Calculated properties

Within HISS, the (110) surface of Ta3Ag2 [I4/mmm] (4.7 Å film) (remark: doubtful) is found to have an electronic DOS in a window of about ±0.2 eV centered on the Fermi energy of 0.557 states/eV per atom.
A neutral S vacancy in Pb7S6Se [R-3] (28-atom cell, from the pure elements) was studied in MS1 (remark: doubtful: it includes the strain energy of another functional's geometry), where its formation enthalpy equals 2.0 eV.